a single Ti adatom on monolayer 1T-PtSe2, including any reaction with the surface by rev-vdW-DF2 (remark: the same calculation in r2SCAN+rVV10 missed its lab check; an atom lies within the surface; it reacts with the surface, and a lower structure may well be missing) -> E_bind vs. free atom (> 0 if bound) 6.01 eV
isolated Mn atom on a single MoS2 layer, unreacted with the surface by GGA-PBEsol (remark: the same calculation in r2SCAN+rVV10 missed its lab check) -> E_bind vs. free atom (> 0 if bound) 1.66 eV
individual Sb atom on an uncovered MgO(100) substrate, unreacted with the surface by GGA-PBEsol (remark: the same calculation in r2SCAN+rVV10 missed its lab check) -> E_bind vs. free atom (> 0 if bound) 0.76 eV
isolated Ni atom on a single MoTe2 layer, unreacted with the surface by HSE06+D3(BJ)//r2SCAN+rVV10 (remark: the same calculation in r2SCAN+rVV10 missed its lab check; an atom lies within the surface) -> E_bind vs. free atom (> 0 if bound) 3.17 eV
Nb on 1L 1T-HfS2 (one adsorbed atom), unreacted with the surface by rev-vdW-DF2 (remark: the same calculation in r2SCAN+rVV10 missed its lab check; the program warned about an electronic state) -> E_bind vs. free atom (> 0 if bound) 5.22 eV
single Fe adatom on bare rutile TiO2(110), unreacted with the surface by r2SCAN+rVV10 (remark: this method missed its lab check; depends on the slab's thickness) -> E_bind vs. free atom (> 0 if bound) 2.83 eV
individual Zn atom on an uncovered TiC(100) substrate, unreacted with the surface by r2SCAN+rVV10 (remark: this method missed its lab check) -> E_bind vs. free atom (> 0 if bound) 0.42 eV
a single Sn adatom on monolayer WS2, unreacted with the surface by rev-vdW-DF2 (remark: the same calculation in r2SCAN+rVV10 missed its lab check; the program warned about an electronic state) -> E_bind vs. free atom (> 0 if bound) 1.03 eV
individual Ta atom on an uncovered ZrN(100) substrate, unreacted with the surface by GGA-PBEsol (remark: the same calculation in r2SCAN+rVV10 missed its lab check) -> E_bind vs. free atom (> 0 if bound) 5.29 eV
adsorbed Zn monomer on Si(100)-(2×1) with one H at each end of every surface dimer, unreacted with the surface by GGA-PBEsol (remark: the same calculation in r2SCAN+rVV10 missed its lab check) -> E_bind vs. free atom (> 0 if bound) 0.37 eV